Simulation summary

- ScPdAg (Cmcm): BEEF-vdW near-Fermi-level density of states (DOS, window half-width ≈ 0.2 eV) 0.523 states/eV per atom
- ZrHfGe2 (P4/mmm): LDA near-Fermi-level density of states (DOS, window half-width ≈ 0.2 eV) 0.242 states/eV per atom, average band velocity magnitude at EF 4.261 10⁵ m/s, Voigt–Reuss–Hill shear modulus 53.80 GPa, E_VRH 141.8 GPa, stiffness matrix element C11 201.1 GPa, stiffness matrix element C12 150.7 GPa
- Ba2Au3Ge (Pmm2): HSE06 near-Fermi-level density of states (DOS, window half-width ≈ 0.2 eV) 0.348 states/eV per atom
- Cr5S4 (I4/m), in the V5S4 lattice: r2SCAN (remark: doubtful) near-Fermi-level density of states (DOS, window half-width ≈ 0.2 eV) 0.648 states/eV per atom, spin polarization ratio near the Fermi energy -5.78 %, maximum local spin moment 2.772 μ_B
- TiS (titanium(II) sulfide) (P63/mmc): r2SCAN near-Fermi-level density of states (DOS, window half-width ≈ 0.2 eV) 0.618 states/eV per atom, average band velocity magnitude at EF 2.746 10⁵ m/s
- AgSbSe3 (Cmcm): MVS near-Fermi-level density of states (DOS, window half-width ≈ 0.2 eV) 0.098 states/eV per atom
- PtLa2Ge3 (Imm2): r2SCAN near-Fermi-level density of states (DOS, window half-width ≈ 0.2 eV) 0.424 states/eV per atom
- YAu2Al (Fm-3m), on the lattice of ZrAu2Al: HSE06 near-Fermi-level density of states (DOS, window half-width ≈ 0.2 eV) 0.319 states/eV per atom, average band velocity magnitude at EF 9.876 10⁵ m/s
- AuPd6Pt (Fm-3m): LDA near-Fermi-level density of states (DOS, window half-width ≈ 0.2 eV) 1.690 states/eV per atom
- V2TiSiC4 (P3m1): HSE06 near-Fermi-level density of states (DOS, window half-width ≈ 0.2 eV) 0.202 states/eV per atom, Voigt–Reuss–Hill shear modulus 80.80 GPa, E_VRH 215.0 GPa, stiffness matrix element C11 341.5 GPa, stiffness matrix element C12 145.7 GPa, stiffness matrix element C13 146.8 GPa
- Bi3GaHf2 (P-4m2): r²SCAN+SOC near-Fermi-level density of states (DOS, window half-width ≈ 0.2 eV) 0.333 states/eV per atom
- Mo6Ge2P (P-62m), in the V6Ge2P lattice: r²SCAN-L near-Fermi-level density of states (DOS, window half-width ≈ 0.2 eV) 0.625 states/eV per atom
- V (vanadium) (Im-3m), uniaxially strained by +0.75% along [111]: BLYP (remark: doubtful: the average over energy may be far from the value at the Fermi level itself, and can even change the other way) near-Fermi-level density of states (DOS, window half-width ≈ 0.2 eV) 1.928 states/eV per atom
- InPt5 (P-62m): revTPSS near-Fermi-level density of states (DOS, window half-width ≈ 0.2 eV) 1.045 states/eV per atom
- Y2La2Ge2O (I4/mmm): r2SCAN (remark: doubtful: the average over energy may be far from the value at the Fermi level itself, and can even change the other way) near-Fermi-level density of states (DOS, window half-width ≈ 0.2 eV) 0.961 states/eV per atom
- InAu2PdSb (P3m1): HSE06 near-Fermi-level density of states (DOS, window half-width ≈ 0.2 eV) 0.287 states/eV per atom
- CuNb (P4/mmm): HSE06 near-Fermi-level density of states (DOS, window half-width ≈ 0.2 eV) 0.597 states/eV per atom, average band velocity magnitude at EF 6.741 10⁵ m/s
- Cu3Pt (P63/mmc): r2SCAN near-Fermi-level density of states (DOS, window half-width ≈ 0.2 eV) 0.344 states/eV per atom, Voigt–Reuss–Hill shear modulus 52.12 GPa, E_VRH 143.1 GPa, energy relative to the Pm-3m phase 21.91 meV atom⁻¹, Poisson's ratio (Voigt–Reuss–Hill average) 0.373, aggregate compressional wave velocity VP 4.484 km/s
- Zn2Au2LuMg (P-3m1), in the MgLaAu2Zn2 lattice: SCAN+rVV10 near-Fermi-level density of states (DOS, window half-width ≈ 0.2 eV) 0.417 states/eV per atom
- MoPbF6 (R-3m), in the BaMoF6 lattice: PBEsol near-Fermi-level density of states (DOS, window half-width ≈ 0.2 eV) 1.014 states/eV per atom, spin polarization ratio near the Fermi energy 100 %, maximum local spin moment 1.249 μ_B
- Al3Pd2Y (P6/mmm): PBEsol+SOC near-Fermi-level density of states (DOS, window half-width ≈ 0.2 eV) 0.427 states/eV per atom
- Ta3TiSi2 (Fmm2), +1% (001) biaxial strain: HSE06 near-Fermi-level density of states (DOS, window half-width ≈ 0.2 eV) 0.444 states/eV per atom, elastic strain energy 4.317 meV atom⁻¹, average of the two in-plane principal stresses (tension taken as positive) 4.277 GPa
- Al4PdSi (R-3m): HSE06 (remark: doubtful: the k-mesh, or the interpolation on it, may be too coarse) near-Fermi-level density of states (DOS, window half-width ≈ 0.2 eV) 0.249 states/eV per atom
- Pd5Fe (P-62m): WC near-Fermi-level density of states (DOS, window half-width ≈ 0.2 eV) 0.798 states/eV per atom, spin polarization ratio near the Fermi energy -44.10 %, maximum local spin moment 3.355 μ_B